Simulation summary

According to r²SCAN+rVV10, La/V co-substituted HfO2 (monoclinic, P21/c) with cation fractions of 9.38% and 9.38%, respectively (σ = 0, single SQS configuration, Hf26La3V3O64) has a mass per unit volume of 9.201 g/cc and an effective frequency of the polar lattice vibrations of 294 cm^-1.
At the rev-vdW-DF2 level, solid Ga(C9H16NO2)3 (C9H16NO2 has SMILES CCOCCN=C(C)C=C(C)[O-]) (molecular crystal, space group P21/c, Z = 4 in the primitive cell) shows a volumetric mass density of 1.301 g/cc and a length of the unique-axis lattice vector of 8.537 Å.
According to r²SCAN+rVV10, polar orthorhombic (Pca21) ZrO2 with Sr on 6.25% of the cation sites and Nb on 12.5% of the cation sites (stress-free, one quasi-random Zr26Nb4Sr2O64 cell) has a mass per unit volume of 5.962 g/cc and an effective frequency of the polar lattice vibrations of 276 cm^-1.
At the rev-vdW-DF2 level, solid Ga(C13H25N2)(C4H9)2 (C13H25N2 has SMILES CC(=CC(C)=NC(C)(C)C)[N-]C(C)(C)C, C4H9 has SMILES [CH2-]C(C)C) (hypothetical P21/c molecular crystal with 4 formula units in the primitive cell, packing taken from the Al analog) shows a volumetric mass density of 1.207 g/cc and a length of the unique-axis lattice vector of 25.029 Å.
At the DFT-PBEsol level, Ag randomly substituted for Al in scandium trialuminide (Al3Sc) (Pm-3m) (Al-site fraction 8%, overall site fraction 5.8/100) shows a mass per unit volume of 3.53 g/cc and a ΔV/V_0 vs. the defect-free crystal with equal site count (uncertainty ≥ 0.5 percentage points) of 0.3 %.
According to DFT-PBEsol, randomly placed I atoms on Al sites in Al (Fm-3m) (5.8 per 100 lattice sites) (remark: the lattice partly rebuilt itself on relaxing; a cell changed shape, which a film might not allow) has a mass per unit volume of 3.01 g/cc and a ΔV/V_0 vs. the defect-free crystal with equal site count (uncertainty ≥ 0.5 percentage points) of 11.5 %.
At the DFT-PBEsol level, randomly placed Ga atoms on Al sites in CuAl2 (I4/mcm) (6.2 per 100 lattice sites, or 9% of the Al sites) shows a mass per unit volume of 4.78 g/cc and a ΔV/V_0 vs. the defect-free crystal with equal site count (uncertainty ≥ 0.5 percentage points) of 0.3 %.
At the r²SCAN+rVV10 level, Mg:HfO2, monoclinic P21/c, with Mg on 3.12% of cation sites, compensating V_O on 1.56% and uncompensated V_O on 3.12% of O sites (σ = 0, single SQS configuration, Hf31MgO61) shows a mass per unit volume of 9.957 g/cc and an effective frequency of the polar lattice vibrations of 350 cm^-1.
According to rev-vdW-DF2, solid Ga3(CH2SiMe3)6(N3)3 (CH2SiMe3 has SMILES C[Si](C)(C)[CH2-]) (molecular crystal, space group P-1, Z = 2 in the primitive cell) has a volumetric mass density of 1.259 g/cc.
At the DFT-PBEsol level, Rh randomly substituted for Ni in nickel monoaluminide (NiAl) (Pm-3m) (Ni-site fraction 24%, overall site fraction 11.8/100) shows a mass per unit volume of 6.58 g/cc and a ΔV/V_0 vs. the defect-free crystal with equal site count (uncertainty ≥ 0.5 percentage points) of 3.9 %.
According to DFT-PBEsol, randomly placed Ru atoms on Cu sites in Cu (Fm-3m) (5.8 per 100 lattice sites) has a mass per unit volume of 9.52 g/cc and a ΔV/V_0 vs. the defect-free crystal with equal site count (uncertainty ≥ 0.5 percentage points) of 1.7 %.
At the DFT-PBEsol level, non-crystalline Ni36Al24O40 (quenched melt, initial moments set parallel) (remark: its elements have begun to separate, so it may depend on the cell's size; one sample has a void; a learned potential made the glass) shows a gravimetric density of 4.90 g/cc.
According to DFT-PBEsol, Ir randomly substituted for Rh in elemental rhodium (Rh) (Fm-3m) (5.8 defects per 100 lattice sites) has a mass per unit volume of 13.3 g/cc and a ΔV/V_0 vs. the defect-free crystal with equal site count (uncertainty ≥ 0.5 percentage points) of 0.3 %.